HfO₂ (Pca2₁), interstitial Co (Coᵢ) diffusion, path: the lowest for long-range travel along one line, charge 0 | HSE06 hybrid DFT (remark: the supercell may bias an open shell's anisotropy; a loosely converged saddle; not checked against measurements) | minimum eigenvalue of ΔPij = Pij(saddle) − ⟨Pij(ground state)⟩, averaged over orientations, P being the elastic dipole tensor (positive for expansion) -0.3 eV | intermediate principal component of the activation elastic dipole, saddle point minus orientation-averaged ground state (positive if it expands the crystal) 6.4 eV | max. principal value of the migration dipole tensor, transition state minus orientational average of the ground state (> 0 for expansion) 15.9 eV
CaF₂ (Fm3̄m), interstitial Ag (Agᵢ) diffusion, path: the lowest for long-range travel, charge +1 | DFT (PBEsol) (remark: depends on the cell's size; an unconfirmed saddle; not checked against measurements) | minimum eigenvalue of ΔPij = Pij(saddle) − ⟨Pij(ground state)⟩, averaged over orientations, P being the elastic dipole tensor (positive for expansion) -0.9 eV | intermediate principal component of the activation elastic dipole, saddle point minus orientation-averaged ground state (positive if it expands the crystal) 7.8 eV | max. principal value of the migration dipole tensor, transition state minus orientational average of the ground state (> 0 for expansion) 11.9 eV
anatase TiO2 (I41/amd), K migration by the interstitial mechanism, path: the lowest for long-range travel, charge +1 | HSE06 hybrid DFT (remark: not checked against measurements) | minimum eigenvalue of ΔPij = Pij(saddle) − ⟨Pij(ground state)⟩, averaged over orientations, P being the elastic dipole tensor (positive for expansion) -8.6 eV | intermediate principal component of the activation elastic dipole, saddle point minus orientation-averaged ground state (positive if it expands the crystal) 1.7 eV | max. principal value of the migration dipole tensor, transition state minus orientational average of the ground state (> 0 for expansion) 21.3 eV
α-quartz GeO2 (P3121), Be migration by the interstitial mechanism, path: the lowest for long-range travel along one line, charge +2 | HSE06 hybrid DFT (remark: not checked against measurements) | minimum eigenvalue of ΔPij = Pij(saddle) − ⟨Pij(ground state)⟩, averaged over orientations, P being the elastic dipole tensor (positive for expansion) -1.1 eV | intermediate principal component of the activation elastic dipole, saddle point minus orientation-averaged ground state (positive if it expands the crystal) 0.3 eV | max. principal value of the migration dipole tensor, transition state minus orientational average of the ground state (> 0 for expansion) 1.8 eV
cubic BAs (F4̄3m), interstitial Au (Auᵢ) diffusion, path: the lowest for long-range travel, charge +1 | DFT (PBEsol) (remark: not checked against measurements) | minimum eigenvalue of ΔPij = Pij(saddle) − ⟨Pij(ground state)⟩, averaged over orientations, P being the elastic dipole tensor (positive for expansion) -8.3 eV | intermediate principal component of the activation elastic dipole, saddle point minus orientation-averaged ground state (positive if it expands the crystal) 8.0 eV | max. principal value of the migration dipole tensor, transition state minus orientational average of the ground state (> 0 for expansion) 11.7 eV
GaAs, interstitial Mo (Moᵢ) diffusion, path: the lowest for long-range travel, charge 0 | r2SCAN meta-GGA (remark: a change of spin could lower the barrier; this method missed its lab check) | minimum eigenvalue of ΔPij = Pij(saddle) − ⟨Pij(ground state)⟩, averaged over orientations, P being the elastic dipole tensor (positive for expansion) 4.4 eV | intermediate principal component of the activation elastic dipole, saddle point minus orientation-averaged ground state (positive if it expands the crystal) 9.9 eV | max. principal value of the migration dipole tensor, transition state minus orientational average of the ground state (> 0 for expansion) 11.1 eV
Ni, migration of the Mn(Ni)–Va(Ni) pair, path: the lowest for long-range travel | RPBE (remark: a rival form or path lies close; this method missed its lab check) | minimum eigenvalue of ΔPij = Pij(saddle) − ⟨Pij(ground state)⟩, averaged over orientations, P being the elastic dipole tensor (positive for expansion) -1.2 eV | intermediate principal component of the activation elastic dipole, saddle point minus orientation-averaged ground state (positive if it expands the crystal) 0.1 eV | max. principal value of the migration dipole tensor, transition state minus orientational average of the ground state (> 0 for expansion) 7.4 eV